DFT results

DFT-PBEsol gives randomly distributed Ga_Ir substitutional defects in cubic Ir (No. 225) (c = 12.0/100 per lattice site) a density of states at the Fermi level of 0.86 states/(eV atom). B3LYP-D4/C-PCM gives the Si-Si bond rupture of Si(OH)2-Si under attack by F⁻ (with NH4⁺) in aqueous solution, on an edge of a ten-atom cage of silicon with H caps, as on a (100) face (cluster model) (1 M pre-complexed etchant, +3 explicit H2O, associative route) (remark: this method missed its lab check) a Gibbs free energy at 25 °C of the upper point relative to the lower point (points taken from the ωB97M-V barrier) of 53.5 kJ mol⁻¹. DFT (r2SCAN) predicts that Mn on Al's site at the Al core of the perfect 60° dislocation in AlAs (F-43m) (Burgers vector 1/2⟨110⟩, line along ⟨110⟩, glide plane (111), core structure: glide set, with a 5/7 ring and a single period, one defect per 16.1 Å of line) has a nearest-neighbor distance of Mn in bulk, q = -1 of 2.51 Å, a Löwdin partial charge of Mn in the bulk for the -1 charge state of 1.09 e and a Hirshfeld magnetic moment of Mn in the bulk in charge state -1 of 4.40 μ_B. ωB97X-D3(BJ) gives the TS‡ of the gas-phase silylation SiH2Cl2 + Ti(N(CH3)2)4 → HN(CH3)2 + Ti(N(CH3)2)3(SiHCl2) (singlet pathway, elementary step 2 of 2) a Ti–N distance (bond broken in the reaction) of 2.18 Å, a Mayer bond order of the reaction's scissile Ti–N bond of 0.47, a H–Si distance (bond broken in the reaction) of 2.66 Å, a Mayer bond order of the reaction's scissile H–Si bond of 0.00, a d(Ti–Si) for the bond formed by the reaction of 3.92 Å and a Mayer bond order (MBO) of the Ti–Si bond created during the reaction of 0.16. r2SCAN on HSE06 geometries gives an oxygen vacancy neighboring a titanium-for-zirconium substitution in monoclinic ZrO2 (charge +1, spin 1/2, on the O site with 3 Zr at a mean 2.09 Å, about C1 symmetry, nucleus: O with 1 Ti at 2.02 Å and 3 Zr at 2.15 to 2.27 Å, 2.02 Å from the atom with the most spin) a ¹⁷O NQCC of -0.84 MHz and a spin density integrated over the atom's Voronoi cell of 0.017 electrons. rev-vdW-DF2 predicts that Pt/TaC(100) (single adatom, bare surface) (remark: the same calculation in r2SCAN+rVV10 missed its lab check on metal adatoms) has an adatom binding energy relative to the free atom (negative = bound) of -5.067 eV. PBE0-D3(BJ) on r2SCAN+rVV10 geometries gives the reaction Ge-S + NH3 → Ge-NH2 + H-S of one molecule with one Ge-S bond in GeS2 glass (reaction at the bond whose TS lies lowest of those examined) (remark: barely checked against measurements; a learned potential made the glass; probably about 0.2 eV too low, to judge by coupled cluster on molecules; the attacked bond doesn't fully break) a barrier to reaction from the molecule's energetically most favourable state beside the bond of 1.75 eV. r2SCAN+rVV10//rev-vdW-DF2 predicts that the reaction Mo(CH3C(O)CC(CH3)O)(acac)* → Mo(acac)* + CH3C(O)CC(CH3)O* on Mo(110) precovered with 11.4 O per nm² (1.75 nm² cell, acac: acetylacetonate) (remark: the same calculation in rev-vdW-DF2 missed its lab check on clean surfaces' barriers; the layer rearranges into a higher form than its reference, and a lower one may exist; an adsorbed state may be short-lived; the layer has a lower arrangement that the search missed; the barrier may be too low, as DFT didn't follow the whole path) has an E_TS − E_IS, with the adsorbed reactant as initial state of 1.43 eV. RPBE predicts that Ni diffusion within the Σ5 symmetric tilt grain boundary with (310) boundary plane and [001] tilt axis in fcc Rh (remark: the same calculation in r2SCAN missed its lab check; may depend on the cell's width) has a barrier to nickel migration by an interstitial or interstitialcy mechanism along [1-30] of 0.98 eV. hybrid DFT (HSE06) gives an oxygen vacancy neighboring a hafnium-for-yttrium substitution in bixbyite Y2O3 (charge 0, spin 1/2, on the Y site with 6 O at a mean 2.28 Å, about C1 symmetry, nucleus: O with 4 Y at 2.23 to 2.26 Å, 2.24 Å from the atom with the most spin) a smallest-magnitude principal value of the ¹⁷O hyperfine tensor of -4.65 MHz, a ¹⁷O A-tensor eigenvalue of intermediate magnitude of -5.14 MHz, a largest-magnitude principal value of the ¹⁷O hyperfine tensor of -11.3 MHz and a core spin-polarisation contribution to A_iso(¹⁷O) of 1.48 MHz. ωB97M-V/C-PCM//B3LYP-D4 with no outer waters gives the aqueous equilibrium [Fe(H2O)6]²⁺ + C10H12N2O8⁴⁻ ⇌ [Fe(C10H12N2O8)]²⁻ + 6 H2O (ligand, in any protonation state: ethylenediaminetetraacetate) (remark: the same calculation in ωB97M-V/SMD missed its lab check) a base-10 logarithm of the binding constant K at 25 °C of 55.6. r2SCAN-D4/SMD//B3LYP-D4 predicts that the splitting of the Si–Si bond of the Si model cluster SiH3-SiH3 on reaction with the HF2⁻ anion under aqueous conditions (no additional explicit waters, 1 M etchant, associative pathway) (remark: this method missed its lab check; B3LYP-D4 and ωB97M-V disagree, so the saddle may be misplaced; with so few waters the barrier may be far off) has a Gibbs free energy barrier at 25 °C (largest rise from the reactants or any preceding minimum) of 72.3 kJ mol⁻¹ and a log10 of the per-bond transition state theory rate in s⁻¹ at 25 °C in 1 M etchant of 0.1.